LaCN2Cl in P21/m, +1.5% biaxial strain in the (001) plane | PET-OMAD-S (machine-learned potential) | energy relative to the unstrained cell: 3.036 meV/atom | mean in-plane stress, positive in tension: 2.001 GPa
tetragonal SiGe2C in P-4m2, tetragonal, +1% uniaxial strain along [100] | PET-MAD-S 1.6 (machine-learned potential) | energy relative to the unstrained cell: 0.759 meV/atom | uniaxial stress, positive in tension: 1.556 GPa
monoclinic InGa2N3 in Cm, monoclinic, -1% biaxial strain in the (100) plane | GFN1-xTB (tight binding) | energy relative to the unstrained cell: 1.312 meV/atom | mean in-plane stress, positive in tension: -1.492 GPa
BaPbZr2O6 in Pmm2, +2% biaxial strain in the (001) plane | PW91 | energy relative to the unstrained cell: 9.797 meV/atom | mean in-plane stress, positive in tension: 5.149 GPa
monoclinic ordered Mg0.5Cd0.25Zn0.25O in C2/m, monoclinic, +2% biaxial strain in the (100) plane | r2SCAN meta-GGA | energy relative to the unstrained cell: 7.752 meV/atom | mean in-plane stress, positive in tension: 5.706 GPa
tetragonal ordered HfSiSe0.5S0.5 in P4mm, tetragonal, +1.5% uniaxial strain along [001], other dimensions held | rev-vdW-DF2 | energy relative to the unstrained cell: 1.594 meV/atom | uniaxial stress, positive in tension: 1.964 GPa
monoclinic SnSi2O6 in C2, monoclinic, -1% uniaxial strain along [100] | DFT (PBE) | energy relative to the unstrained cell: 0.283 meV/atom | uniaxial stress, positive in tension: -0.429 GPa
ordered SiAs0.5P0.5, freestanding sheet, +2% biaxial strain in its plane | DFT (PBE) | energy relative to the unstrained cell: 7.436 meV/atom | mean in-plane stress, positive in tension: 1.864 N/m